{"compound": "AsGaIn4P4", "space_group": "I-4m2", "method": "PET-MAD-S 1.6 (machine-learned potential)", "K_0 [GPa]": 65}
{"compound": "Al2Ga2NP3", "space_group": "Cm", "method": "GGA-PBEsol", "K_0 [GPa]": 101}